First-principles data

1. ScRh3Ga2 (P-3m1), (0001) surface, ending in half a plane of Sc over Rh: r2SCAN scalar surface stress ½ Tr f (positive if tensile) 1.6 N/m
2. thoreaulite (Ta₂SnO₆), (100) surface plane, terminated by half a layer of Sn over O: r2SCAN scalar surface stress ½ Tr f (positive if tensile) -0.2 N/m
3. V4W4Mo3 (C2/m), (010) surface, ending in V4W4Mo3 over V4W4Mo3: r2SCAN scalar surface stress ½ Tr f (positive if tensile) 3.9 N/m
4. copper(I) phosphate (Cu₃PO₄) (I-42m, No. 121), (110) surface plane, terminated by half a layer of Cu over O: r2SCAN scalar surface stress ½ Tr f (positive if tensile) -0.6 N/m
5. InAuO₂ (R-3m, No. 166), (11-20) surface plane, terminated by InAuO2 over InAuO2: r2SCAN scalar surface stress ½ Tr f (positive if tensile) 0.8 N/m
6. B20 AlPd, (110) surface plane, terminated by Pd over AlPd: r2SCAN scalar surface stress ½ Tr f (positive if tensile) 1.5 N/m
7. Sn₃LaS₆ (P2₁/m, No. 11), (001) surface plane, terminated by Sn over S: r2SCAN+rVV10 scalar surface stress ½ Tr f (positive if tensile) 1.0 N/m
8. ramsdellite-type titanium dioxide, (001) surface plane, terminated by O over O and Ti: r2SCAN scalar surface stress ½ Tr f (positive if tensile) -0.5 N/m
9. Lu3CuO6 (P-1), (1-10) surface, ending in O over O and O: r2SCAN scalar surface stress ½ Tr f (positive if tensile) 1.6 N/m
10. AlY₂Si₂ (Immm, No. 71), (001) surface plane, terminated by Y over AlSi₂: r2SCAN scalar surface stress ½ Tr f (positive if tensile) 1.7 N/m
11. bismuth copper oxytelluride (BiCuOTe) (P4/nmm, No. 129), (101) surface plane, terminated by Te over CuO: r2SCAN scalar surface stress ½ Tr f (positive if tensile) -0.3 N/m
12. Hf₅Te₄ (I4/m, No. 87), (100) surface plane, terminated by Te over Hf: r2SCAN scalar surface stress ½ Tr f (positive if tensile) -0.5 N/m
13. Mo₃ZrRb₂O₁₂ (C2/c, No. 15), (100) surface plane, terminated by O over O and Rb: r2SCAN scalar surface stress ½ Tr f (positive if tensile) 0.2 N/m
14. Ag3In(PO4)2 (C2/m), (110) surface, ending in AgO (out of AgPO) over P (out of AgPO) and 2 O: r2SCAN scalar surface stress ½ Tr f (positive if tensile) 0.7 N/m
15. β-dicalcium silicate (P2₁/c, No. 14), (001) surface plane, terminated by CaO over O: r2SCAN scalar surface stress ½ Tr f (positive if tensile) 0.4 N/m
16. PtBaSi₃ (I4mm, No. 107), (100) surface plane, terminated by PtBaSi3 over PtBaSi3: r2SCAN scalar surface stress ½ Tr f (positive if tensile) 1.7 N/m
17. Ti₂Cu₂Nd₂Ba₂O₁₁ (P4/mmm, No. 123), (112) surface plane, terminated by Cu over O (out of TiO₂), half a layer of Ba₂O₂, 2 O, TiO (out of TiO₂) and Nd₂O: r2SCAN (remark: 4f levels left out) scalar surface stress ½ Tr f (positive if tensile) 0.4 N/m
18. CuSi2P3 (Imm2), (100) surface, ending in CuSi2P3 over CuSi2P3: r2SCAN scalar surface stress ½ Tr f (positive if tensile) 1.6 N/m
19. Pb₃Zr₅Se (P6₃/mcm, No. 193), (11-22) surface plane, terminated by Pb over 2 Zr: r2SCAN scalar surface stress ½ Tr f (positive if tensile) 1.7 N/m
20. α-Bi2O3 (P21/c), (11-1) surface, ending in O over Bi, Bi, O and BiO2: r2SCAN scalar surface stress ½ Tr f (positive if tensile) -0.1 N/m
21. TaMn₂Se₆ (C2/m, No. 12), (40-1) surface plane, terminated by Se (out of MnSe) over Mn (out of MnSe) and Se: r2SCAN+rVV10 scalar surface stress ½ Tr f (positive if tensile) 0.4 N/m
22. SnTe2 (Pbca), (100) surface, ending in Te over Sn: r2SCAN+rVV10 scalar surface stress ½ Tr f (positive if tensile) 0.6 N/m
23. La₂BaTe₄ (Cmcm, No. 63), (130) surface plane, terminated by BaTe over 2 Te: r2SCAN+rVV10 scalar surface stress ½ Tr f (positive if tensile) 0.5 N/m
24. hexagonal zirconium monoxide (P-62m, No. 189), (10-10) surface plane, terminated by O over Zr: r2SCAN scalar surface stress ½ Tr f (positive if tensile) -1.1 N/m